We ran DFT (LDA) on Ba2RuAlO6 (Fm-3m) (+4.5% shear strain between [110] and [001]) (remark: not the ground state) and found that its magnetization M is 0.22 μ_B/atom.